PBE0 predicts that the complex formed by oxygen-site carbon and indium-site magnesium in c-indium oxide (remark: C_O–Mg_In(+3) has rearranged away from the named sites) has a metastable charge-state transition level (+4/+3) referenced to the VBM of 1.96 eV. HSE predicts that the complex formed by gallium-site scandium and a fluorine interstitial defect in GaN (gallium nitride) (remark: Sc_Ga–F_i(+1) can rearrange into a lower defect; Sc_Ga–F_i can rearrange into a lower defect; the host may rearrange around Sc_Ga–F_i(+1)) has a metastable charge-state transition level (+1/0) referenced to the VBM of 0.67 eV and a metastable charge-state transition level (+1/0) under the CBM of 2.53 eV. r²SCAN gives the complex formed by silicon-site boron and a hydrogen interstitial defect in α-quartz silica (remark: B_Si–H_i(-2) is lower with its parts further apart; the host may rearrange around B_Si–H_i(-2)) a metastable charge-state transition level (-1/-2) referenced to the VBM of 5.15 eV. HSE predicts that F on O's site next to Ti on Al's site in alpha-Al2O3 (R-3c) has a metastable charge-state transition level (0/-1) referenced to the VBM of 7.75 eV, a metastable charge-state transition level (0/-1) under the CBM of 0.36 eV, a metastable charge-state transition level (-1/-2) referenced to the VBM of 7.30 eV and a metastable charge-state transition level (-1/-2) under the CBM of 0.81 eV. HSE predicts that the complex formed by hafnium-site lutetium and hafnium-site strontium in monoclinic hafnium oxide (remark: the host may rearrange around Lu_Hf–Sr_Hf(-1)) has a metastable charge-state transition level (-1/-2) referenced to the VBM of 1.90 eV and a metastable charge-state transition level (-1/-2) under the CBM of 3.79 eV. r²SCAN gives Ge on Al's site next to a vacancy of N in wurtzite AlN (P63mc) a metastable charge-state transition level (0/-1) referenced to the VBM of 4.05 eV and a metastable charge-state transition level (-1/-2) referenced to the VBM of 4.15 eV. PBE0 gives oxygen-site nitrogen in rutile germanium dioxide (P42/mnm) a metastable charge-state transition level (+3/+2) referenced to the VBM of 0.93 eV and a metastable charge-state transition level (+2/+1) referenced to the VBM of 1.00 eV. HSE predicts that the complex formed by hafnium-site titanium and the hafnium vacancy in zircon-type hafnium silicate has a metastable charge-state transition level (0/-1) referenced to the VBM of 2.04 eV, a metastable charge-state transition level (0/-1) under the CBM of 5.20 eV, a metastable charge-state transition level (-1/-2) referenced to the VBM of 1.55 eV, a metastable charge-state transition level (-1/-2) under the CBM of 5.69 eV, a metastable charge-state transition level (-2/-3) referenced to the VBM of 2.50 eV and a metastable charge-state transition level (-2/-3) under the CBM of 4.74 eV. HSE gives the complex formed by hafnium-site strontium and zirconium-site yttrium in HfZrO4 (HZO) (Pc) (chemically ordered alloy) a metastable charge-state transition level (-1/-2) referenced to the VBM of 1.60 eV, a metastable charge-state transition level (-1/-2) under the CBM of 3.98 eV, a metastable charge-state transition level (-2/-3) referenced to the VBM of 1.13 eV and a metastable charge-state transition level (-2/-3) under the CBM of 4.45 eV. HSE predicts that Ga on Zn's site next to a vacancy of In in InGaZnO4 (P2/m) (an ordered alloy) (remark: the host may rearrange around Ga_Zn–v_In(+1); Ga_Zn–v_In(0) can rearrange into a lower defect; Ga_Zn–v_In can rearrange into a lower defect) has a metastable charge-state transition level (+1/0) referenced to the VBM of 1.27 eV and a metastable charge-state transition level (+1/0) under the CBM of 1.72 eV. HSE predicts that the complex formed by zirconium-site aluminum and zirconium-site aluminum in monoclinic zirconia (P21/c) has a metastable charge-state transition level (0/-1) referenced to the VBM of 2.46 eV, a metastable charge-state transition level (0/-1) under the CBM of 2.75 eV, a metastable charge-state transition level (-1/-2) referenced to the VBM of 1.18 eV and a metastable charge-state transition level (-1/-2) under the CBM of 4.03 eV. HSE gives the complex formed by the zinc vacancy and the zinc vacancy in ZnSe (zinc selenide) (remark: v_Zn–v_Zn(0) can rearrange into a lower defect; the host may rearrange around v_Zn–v_Zn(0); v_Zn–v_Zn can rearrange into a lower defect) a metastable charge-state transition level (0/-1) referenced to the VBM of 1.21 eV and a metastable charge-state transition level (0/-1) under the CBM of 1.20 eV. r²SCAN gives the complex formed by gallium-site zinc and the oxygen vacancy in beta-gallium oxide (C2/m) a metastable charge-state transition level (+1/0) referenced to the VBM of 2.76 eV and a metastable charge-state transition level (0/-1) referenced to the VBM of 1.69 eV. r²SCAN gives the complex formed by silicon-site magnesium and a hydrogen interstitial defect in β-silicon nitride a metastable charge-state transition level (-1/-2) referenced to the VBM of 4.91 eV and a metastable charge-state transition level (-2/-3) referenced to the VBM of 3.07 eV. PBE0 gives the complex formed by nitrogen-site oxygen and nitrogen-site sulfur in BN (boron nitride) (F-43m) a metastable charge-state transition level (+2/+1) referenced to the VBM of 4.73 eV and a metastable charge-state transition level (+1/0) referenced to the VBM of 4.69 eV. HSE predicts that Al on Si's site next to Al on Si's site in ZrSiO4 (I41/amd) has a metastable charge-state transition level (0/-1) referenced to the VBM of 1.43 eV, a metastable charge-state transition level (0/-1) under the CBM of 5.02 eV, a metastable charge-state transition level (-1/-2) referenced to the VBM of 0.88 eV and a metastable charge-state transition level (-1/-2) under the CBM of 5.57 eV.